First-principles data

TiPdPt6 (No. 123) / r2SCAN / colour CIELAB (L*): 88 / colour CIELAB (a*): 1 / colour CIELAB (b*): -1 / colour CIELAB (C*): 1
Mn2TaAl (P4/mmm) / r2SCAN / colour CIELAB (L*): 75 / colour CIELAB (a*): 3 / colour CIELAB (b*): -1 / colour CIELAB (C*): 3
La2Pd4ZnGa3 (P-4m2) / r2SCAN / colour CIELAB (L*): 80 / colour CIELAB (a*): -2 / colour CIELAB (b*): 13 / colour CIELAB (C*): 14
face-centered cubic hafnium metal / r2SCAN / colour CIELAB (L*): 77 / colour CIELAB (a*): 6 / colour CIELAB (b*): 9 / colour CIELAB (C*): 11